Calculated properties

Calculations on gaseous SbCl2(NEtMe) (name: dichloro(ethylmethylamido)antimony) with G0W0@ωB97X-D3(BJ)//ωB97X-D3(BJ) (remark: not checked against measurements) yield a vertical ionization energy from occupied level 8 (counted from the HOMO, degenerate levels as one) of 13.3 eV, a vertical ionization energy from occupied level 9 (counted from the HOMO, degenerate levels as one) of 13.5 eV, a vertical ionization energy from occupied level 10 (counted from the HOMO, degenerate levels as one) of 14.2 eV, a vertical ionization energy from occupied level 11 (counted from the HOMO, degenerate levels as one) of 14.5 eV, a vertical ionization energy from occupied level 12 (counted from the HOMO, degenerate levels as one) of 15.2 eV and a vertical ionization energy from occupied level 13 (counted from the HOMO, degenerate levels as one) of 16.1 eV.

With G0W0@ωB97X-D3(BJ)//ωB97X-D3(BJ), we obtain for gaseous ZnFI (name: fluoroiodozinc) (remark: not checked against measurements) a vertical ionization energy from occupied level 8 (counted from the HOMO, degenerate levels as one) of 34.9 eV.

Calculations on gaseous GaMe(NH3) (name: ammine(methyl)gallium) with G0W0@ωB97X-D3(BJ)//ωB97X-D3(BJ) (remark: not checked against measurements) yield a vertical ionization energy from occupied level 8 (counted from the HOMO, degenerate levels as one) of 28.6 eV.